[r²SCAN] Si segregated at the Σ5 (210)[001] symmetric tilt grain boundary in fcc Rh, A = 0.81 nm² per solute (remark: not checked against measurements; the host has moments that may be an artifact): solute energy at the fracture surface, left in place after cleavage, relative to substitutional solution in bulk Rh (negative = segregates) = -0.65 eV